DFT results

## V3B4 [Immm], -2% biaxial strain in the (010) plane
PET-MAD-S 1.6 (machine-learned potential) results
strain energy: 13.77 meV/atom
⟨σ_∥⟩ (tension positive): -13.39 GPa

## MgZnO2 [R-3m], -1.5% biaxial strain in the (0001) plane
BLYP results
strain energy: 4.819 meV/atom
⟨σ_∥⟩ (tension positive): -5.561 GPa

## rhombohedral ordered Cd0.5Zn0.5SiO3 [R3], +2% [1-100] uniaxial strain
CHGNet 0.3.0 (machine-learned potential) results
strain energy: 2.925 meV/atom
σ_uniaxial (tensile > 0): 4.288 GPa

## rhombohedral ordered AlP0.5As0.5 [R3m], ε_biax = +2.25% in the (11-20) plane, all other strains zero
SevenNet-0+D3(BJ) (machine-learned potential) results
strain energy: 13.41 meV/atom
⟨σ_∥⟩ (tension positive): 4.275 GPa

## TiTaAl2 [Amm2], +2% biaxial strain in the (010) plane, other dimensions held
PET-MAD-S 1.6 (machine-learned potential) results
strain energy: 11.77 meV/atom
⟨σ_∥⟩ (tension positive): 5.541 GPa

## tetragonal Sr2ZrSnO6 [I4/m], (001) biaxial strain, ε = +0.75%
DFT-r2SCAN results
strain energy: 1.221 meV/atom
⟨σ_∥⟩ (tension positive): 2.168 GPa

## CuPt-ordered In0.5Ga0.5Sb, (0001) biaxial strain, ε = +1.5%
PET-OMat-S (machine-learned potential) results
strain energy: 3.851 meV/atom
⟨σ_∥⟩ (tension positive): 1.192 GPa

## trigonal Cd6S3Se2Te [P3m1], ε_biax = +1.5% in the (0001) plane, all other strains zero
DFT-PBE results
strain energy: 3.707 meV/atom
⟨σ_∥⟩ (tension positive): 1.490 GPa

## tetragonal ordered Sn0.5Ge0.5O [P4/nmm], (001) biaxial strain, ε = -0.75%
rVV10 results
strain energy: 1.182 meV/atom
⟨σ_∥⟩ (tension positive): -1.434 GPa

## tetragonal RbAgO [I4/mmm], (100) biaxial strain, ε = -1%
DFT-r2SCAN results
strain energy: 0.952 meV/atom
⟨σ_∥⟩ (tension positive): -0.543 GPa

## wurtzite indium mononitride [P6_3mc], (10-10) biaxial strain, ε = -0.75%
PET-OMat-S (machine-learned potential) results
strain energy: 1.232 meV/atom
⟨σ_∥⟩ (tension positive): -1.616 GPa

## orthorhombic ordered In0.5Ga0.25Al0.25Sb [Pmm2], uniaxial ε_[010] = +3%, ε_⊥ = 0
DFT-r2SCAN results
strain energy: 7.640 meV/atom
σ_uniaxial (tensile > 0): 2.481 GPa

## tetragonal YSc2InN4 [I4/mmm], +2.25% shear deformation between [110] and [001]
DFT-PBEsol results
strain energy: 2.476 meV/atom
τ: 2.842 GPa

## tetragonal TiIn [P4/mmm], +0.75% [100] uniaxial strain
SevenNet-0 (machine-learned potential) results
strain energy: 0.062 meV/atom
σ_uniaxial (tensile > 0): 0.126 GPa

## tetragonal bismuth oxyselenide (Bi2O2Se) [I4/mmm], (110) biaxial strain, ε = +1.6%
SCAN results
remark: doubtful: it includes the strain energy of another functional's geometry
strain energy: 1.123 meV/atom

## Li4Au3Cu3Ge2 [Cm], +3.6% biaxial strain in the (010) plane, other dimensions held
DFT-PBE results
remark: doubtful
strain energy: 19.21 meV/atom